Computed values

amorphous SiO₂ with 4.1×10¹⁴ OH/cm², reaction O-H* + Ru(EtCp)2 → O-Ru(EtCp)* + EtCpH (Ru(EtCp)2 = bis(ethylcyclopentadienyl)ruthenium) at a full inhibitor layer of (dimethylamino)trimethylsilane (bound by SiMe3(NMe2) + H* → SiC3H9* + C2H7N; 2.8 per nm²), cell footprint 1.45 nm², gas pressure set to 10 Pa / transition-state theory on HSE06-D3(BJ)//r2SCAN+rVV10 (remark: not checked against measurements; a higher saddle may lie on the way; an unconfirmed saddle; one patch of a glass that a learned potential made; the slab has a lower form; with estimated vibrations) / log10 of the net rate per site in s⁻¹ at 150 °C, ignoring competing reactions -49.2 / log10 of the net rate per site in s⁻¹ at 250 °C, ignoring competing reactions -40.4 / log10 of the net rate per site in s⁻¹ at 350 °C, ignoring competing reactions -34.4